Simulation summary

| formula | symmetry | method | result |
|---|---|---|---|
| Pd6HgTe2 | I-4m2 | r²SCAN | logarithmic moment ω_log of the Eliashberg spectral function at the r2SCAN level 5.6 meV; clean-limit London penetration depth (r2SCAN) 65 nm; coherence length ξ of the defect-free superconductor calculated with the r2SCAN functional 345 nm; Fermi-surface variation of the superconducting energy gap Δ calculated with r2SCAN 70 %; λ⟨ω²⟩ (r2SCAN) 56 meV² |
| YHf2N3 | P-3m1 | r²SCAN | logarithmic moment ω_log of the Eliashberg spectral function at the r2SCAN level 29.1 meV; clean-limit London penetration depth (r2SCAN) 36 nm; coherence length ξ of the defect-free superconductor calculated with the r2SCAN functional 183 nm; Fermi-surface variation of the superconducting energy gap Δ calculated with r2SCAN 42 %; λ⟨ω²⟩ (r2SCAN) 971 meV² |
| Sc5Tc2C7 | Cmmm | r²SCAN | logarithmic moment ω_log of the Eliashberg spectral function at the r2SCAN level 35.5 meV; λ⟨ω²⟩ (r2SCAN) 567 meV² |
| YPdGa | Pnma | r²SCAN | logarithmic moment ω_log of the Eliashberg spectral function at the r2SCAN level 10.6 meV; clean-limit London penetration depth (r2SCAN) 64 nm; coherence length ξ of the defect-free superconductor calculated with the r2SCAN functional 452 nm; λ⟨ω²⟩ (r2SCAN) 88 meV² |